(11-20)-oriented Hf6 In1 N1 surface in R-3, thickness t = 12.6 Å | PET-OMat-S (machine-learned potential) | surface energy: 1.8 J/m^2
KNa2VSe4 in I-42m, (100) surface, 11.2 Å film | PBEsol | surface energy: 0.2 J/m^2
(100)-oriented tetragonal TlS surface in I4/mcm, thickness t = 7.7 Å | r²SCAN | surface energy: 0.2 J/m^2
(11-20)-oriented Al1 N1 Zr2 surface in R-3m, thickness t = 6.4 Å | PBEsol | surface energy: 2.0 J/m^2
(010)-oriented Ba1 O6 V2 surface in C2/m, thickness t = 5.6 Å | HISS (remark: doubtful: it includes the strain energy of another functional's geometry) | surface energy: 0.2 J/m^2
(010)-oriented Al1 As4 B1 Ga2 surface in Cm, thickness t = 3.8 Å | r²SCAN | surface energy: 0.5 J/m^2
(10-10)-oriented Co2 Ga3 Ti3 surface in P-62m, thickness t = 22.8 Å | LDA (remark: doubtful: it includes the strain energy of another functional's geometry) | surface energy: 2.6 J/m^2
(10-10)-oriented B1 Rh1 surface in P63/mmc, thickness t = 11.6 Å | LDA (remark: doubtful: it includes the strain energy of another functional's geometry) | surface energy: 2.9 J/m^2
(101)-oriented anatase TiO2 surface in I41/amd, thickness t = 3.5 Å | SevenNet-l3i5+D3(BJ) (machine-learned potential) | surface energy: 0.6 J/m^2 [measured: TiO2 (anatase, I41/amd): mean surface energy = 0.7 J/m²]
(110)-oriented Ge1 Si5 V1 W2 surface in I4mm, thickness t = 4.5 Å | LDA (remark: doubtful: it includes the strain energy of another functional's geometry) | surface energy: 2.5 J/m^2
(100)-oriented Cu2 Mg1 Se4 Si1 surface in I-42m, thickness t = 5.7 Å | PBEsol (remark: doubtful: the cells may differ in a second way, such as a distortion that only some of them made, so their differences needn't come from the stated change) | surface energy: 0.4 J/m^2
(010)-oriented F4 K1 Mn1 surface in P21/c, thickness t = 11.5 Å | MACE-MPA-0 (machine-learned potential) | surface energy: 0.4 J/m^2
(10-10)-oriented Fe1 Nb2 V3 surface in P63/mmc, thickness t = 8.6 Å | PET-OMat-S (machine-learned potential) | surface energy: 2.6 J/m^2
(110)-oriented rock-salt SnSe surface in Fm-3m, thickness t = 14.7 Å | PBEsol+SOC (remark: doubtful: it includes the strain energy of another functional's geometry) | surface energy: 0.4 J/m^2
(100)-oriented As1 Cl1 Nb1 O5 Rb1 surface in P4/nmm, thickness t = 6.7 Å | HSE03 (remark: doubtful: it includes the strain energy of another functional's geometry) | surface energy: 0.3 J/m^2
(100)-oriented Pt4 Si3 Sr2 surface in I-4m2, thickness t = 8.3 Å | PET-OMAD-S (machine-learned potential) | surface energy: 1.1 J/m^2
(10-11)-oriented Ag3 Mg2 Sc2 surface in R-3m, thickness t = 8.1 Å | HSE06 (remark: doubtful: it includes the strain energy of another functional's geometry) | surface energy: 1.1 J/m^2
(100)-oriented Al1 O6 Ta1 Ti1 surface in P42nm, thickness t = 6.9 Å | PBEsol | surface energy: 1.2 J/m^2
(010)-oriented O2 Y1 surface in C2/m, thickness t = 5.6 Å | HSE06 | surface energy: 1.4 J/m^2
(10-10)-oriented As2 Cs5 Cu1 surface in R-3m, thickness t = 7.1 Å | r²SCAN | surface energy: 0.2 J/m^2
(100)-oriented Ca2 Cu9 Sr1 surface in C2/m, thickness t = 12.6 Å | HSE06 (remark: doubtful: it includes the strain energy of another functional's geometry) | surface energy: 0.8 J/m^2
TiVO4 in Pmc21, (110) surface, 10.4 Å film | SevenNet-0 (machine-learned potential) | surface energy: 0.4 J/m^2
(010)-oriented La1 N3 Nb1 Zr1 surface in P21/m, thickness t = 9.9 Å | PBEsol | surface energy: 2.1 J/m^2
Sr2Ag2In in C2/c, (100) surface, 20.5 Å film | r²SCAN | surface energy: 0.6 J/m^2